Computed values

Q: What does MACE-MPA-0 (machine-learned potential) give for AuAlO<sub>2</sub> in Pna2<sub>1</sub>, #33?
A: The lowest ω<sub>opt</sub>(Γ) (< 0 if imaginary) is 54.55 cm-1.

Task: estimate the DFT (PBEsol) result for NbSbP2O10 in P4mm (+1.6% biaxial strain in the (001) plane, other dimensions held).
Answer: lowest ω<sub>opt</sub>(Γ) (< 0 if imaginary) 11.92 cm-1

Q: What does PET-OMat-S+D3(BJ) (machine-learned potential) give for CaAgTeCl in R-3m, #166?
A: The lowest ω<sub>opt</sub>(Γ) (< 0 if imaginary) is 32.72 cm-1.

Q: What does PET-MAD-S 1.6 (machine-learned potential) give for Au<sub>3</sub>Cu in Pm-3m, #221 (+1% isotropic strain within the (110) plane)?
A: The lowest ω<sub>opt</sub>(Γ) (< 0 if imaginary) is 71.69 cm-1.

Q: What does PET-OMAD-S (machine-learned potential) give for Ni2In3 in P-3m1 (+1% biaxial strain in the (11-20) plane)?
A: The lowest ω<sub>opt</sub>(Γ) (< 0 if imaginary) is 105.4 cm-1.

Q: What does DFT (PBEsol) give for InGa<sub>2</sub>Al<sub>2</sub>As<sub>5</sub> in R3m, #160?
A: The lowest ω<sub>opt</sub>(Γ) (< 0 if imaginary) is 37.14 cm-1, the directionally averaged lattice thermal conductivity κ<sub>L</sub> at room temperature is 17.38 W/m·K, the lattice contribution to the thermal conductivity normal to the c axis at room temperature is 20.95 W/m·K and the lattice thermal conductivity (κ<sub>xx</sub> + κ<sub>yy</sub> + κ<sub>zz</sub>)/3 at room temperature with one isotope per element is 17.49 W/m·K.

Q: What does BEEF-vdW give for CuAu-ordered CuInS2 in P-4m2 (+0.5% biaxial strain in the (001) plane)?
A: The lowest ω<sub>opt</sub>(Γ) (< 0 if imaginary) is 65.39 cm-1.

Task: estimate the rev-vdW-DF2 result for ZrTe<sub>2</sub> in R-3m, #166.
Answer: lowest ω<sub>opt</sub>(Γ) (< 0 if imaginary) 96.41 cm-1

Task: estimate the PET-MAD-S 1.6 (machine-learned potential) result for Hg2Zn4TeSSe4 in C2 (+3.6% [100]/[010] shear strain).
Answer: lowest ω<sub>opt</sub>(Γ) (< 0 if imaginary) 23.13 cm-1

Task: estimate the PET-MAD-S 1.6 (machine-learned potential) result for CaMg2P2O8 in P-3.
Answer: lowest ω<sub>opt</sub>(Γ) (< 0 if imaginary) 91.06 cm-1, directionally averaged lattice thermal conductivity κ<sub>L</sub> at room temperature 2.671 W/m·K, lattice contribution to the thermal conductivity normal to the c axis at room temperature 2.849 W/m·K, phonon thermal conductivity along the c-axis at room temperature 2.317 W/m·K and lattice thermal conductivity (κ<sub>xx</sub> + κ<sub>yy</sub> + κ<sub>zz</sub>)/3 at room temperature with one isotope per element 2.679 W/m·K

Task: estimate the DFT (PBEsol) result for Cd<sub>2</sub>HgSeTe<sub>2</sub> in P3m1, #156.
Answer: lowest ω<sub>opt</sub>(Γ) (< 0 if imaginary) 22.09 cm-1, directionally averaged lattice thermal conductivity κ<sub>L</sub> at room temperature 1.889 W/m·K, lattice contribution to the thermal conductivity normal to the c axis at room temperature 1.980 W/m·K, phonon thermal conductivity along the c-axis at room temperature 1.707 W/m·K and lattice thermal conductivity (κ<sub>xx</sub> + κ<sub>yy</sub> + κ<sub>zz</sub>)/3 at room temperature with one isotope per element 1.900 W/m·K

Task: estimate the PET-MAD-S 1.6 (machine-learned potential) result for Hg2ZnSeTe2 in I-4m2.
Answer: lowest ω<sub>opt</sub>(Γ) (< 0 if imaginary) 26.13 cm-1

Q: What does PET-OMat-S (machine-learned potential) give for TiCuZnAl in Pmmm (on the lattice of TiAuZnAl)?
A: The lowest ω<sub>opt</sub>(Γ) (< 0 if imaginary) is 93.36 cm-1.

Q: What does MACE-MPA-0 (machine-learned potential) give for NbPt<sub>2</sub> in Fd-3m, #227 (keeping the NbCo<sub>2</sub> lattice)?
A: The lowest ω<sub>opt</sub>(Γ) (< 0 if imaginary) is -128.9 cm-1.

Task: estimate the PET-OMat-S (machine-learned potential) result for ZrCu2Ni2Ga in Imm2 (-0.5% biaxial strain in the (001) plane).
Answer: lowest ω<sub>opt</sub>(Γ) (< 0 if imaginary) 52.47 cm-1

Q: What does DFT (PBEsol) give for AlB<sub>4</sub>N<sub>4</sub>P in R3m, #160?
A: The lowest ω<sub>opt</sub>(Γ) (< 0 if imaginary) is 156.7 cm-1.

Q: What does DFT (PBEsol) give for TaWMo4 in Cmmm (-1% biaxial strain in the (010) plane)?
A: The lowest ω<sub>opt</sub>(Γ) (< 0 if imaginary) is 144.2 cm-1.

Q: What does PET-MAD-S 1.6 (machine-learned potential) give for ScAu<sub>3</sub>Al<sub>2</sub> in P4/mmm, #123?
A: The lowest ω<sub>opt</sub>(Γ) (< 0 if imaginary) is 35.50 cm-1.

Task: estimate the DFT (r2SCAN) result for PbZrO<sub>3</sub> in P2<sub>1</sub>/m, #11 (under 16 GPa pressure).
Answer: lowest ω<sub>opt</sub>(Γ) (< 0 if imaginary) 64.67 cm-1, average high-frequency dielectric constant 6.096 and isotropically averaged refractive index n(λ → ∞) 2.469
When PbZrO3 (Pbam) at ambient pressure is measured, the electronic permittivity is 4.8 and the refractive index is 2.18 (at 589 nm, middle principal value).

Q: What does DFT (PBEsol) give for Ba<sub>2</sub>BiTaO<sub>6</sub> in C2/m, #12 (+3% (100) biaxial strain, out-of-plane dimension fixed)?
A: The lowest ω<sub>opt</sub>(Γ) (< 0 if imaginary) is -75.98 cm-1, the average high-frequency dielectric constant is 5.727 and the isotropically averaged refractive index n(λ → ∞) is 2.393.

Q: What does hybrid DFT (HSE06) give for Fr<sub>2</sub>BaCl<sub>4</sub> in I4/mmm, #139?
A: The lowest ω<sub>opt</sub>(Γ) (< 0 if imaginary) is -32.11 cm-1.

Task: estimate the PET-OMAD-S (machine-learned potential) result for GaAlP2 in R-3m.
Answer: lowest ω<sub>opt</sub>(Γ) (< 0 if imaginary) 54.79 cm-1

Task: estimate the hybrid DFT (HSE06) result for CaCdSi in P6<sub>3</sub>/mmc, #194.
Answer: lowest ω<sub>opt</sub>(Γ) (< 0 if imaginary) -74.75 cm-1

Task: estimate the DFT (PBEsol) result for NaTiSe2 in I-4m2.
Answer: lowest ω<sub>opt</sub>(Γ) (< 0 if imaginary) 47.95 cm-1